[optB88-vdW//rev-vdW-DF2] dissociation of adsorbed CH3CH2OH into adsorbed CH3CHOH and H on Mo(110) at an EtCp precoverage of 2.3 nm⁻², 1.75 nm² cell (remark: the same calculation in rev-vdW-DF2 missed its lab check on clean surfaces' barriers; it binds differently on the clean surface; the clean surface's cell may differ in width): transition-state destabilisation relative to the clean surface, both energies referenced to the gas (positive = less stable) = 0.63 eV
[rev-vdW-DF2] HCOOH* dissociation to HCO* + OH* on Ru(0001) with 2.5 acac/nm² preadsorbed, 1.59 nm² cell, acac: acetylacetonate (remark: this method missed its lab check on clean surfaces' barriers; the clean surface's cell may differ in width): transition-state destabilisation relative to the clean surface, both energies referenced to the gas (positive = less stable) = 0.03 eV